First-principles data

Within SCAN+rVV10, SiGe8C (space group #160) is found to have a formation energy of 0.28 eV per atom.

Within LDA, Hf5Pt3 (space group P-4m2) (+2% uniaxial strain along [001]) is found to have a volume of 17.9 Å³ per atom.

Within r²SCAN, Hf2Se (space group #194) is found to have a density of states within about 0.2 eV of the Fermi level of 0.363 states/eV per atom.

Cu2ScAlSe4 (space group #121) (+1.5% biaxial strain in the (001) plane, other dimensions held) was studied in r2SCAN+D3(BJ)+SOC, where its calculated band gap equals 1.35 eV.

Within PBEsol, zinc-blende HgSe (space group F-43m) (-2% biaxial strain in the (110) plane) is found to have an energy relative to the unstrained cell of 5.346 meV/atom and a mean in-plane stress, positive in tension of -1.488 GPa.

Within r²SCAN, NaAg3HfS4 (space group #215) is found to have a volume of 25.3 Å³ per atom.

Within optPBE-vdW, CrZnAl2 (space group #119) (remark: without LO-TO splitting) is found to have a highest zone-center phonon of 331 cm⁻¹.

Within rMGGAC, AgCu2Sn4 (space group #166) (remark: doubtful) is found to have a density of states within about 0.2 eV of the Fermi level of 0.401 states/eV per atom.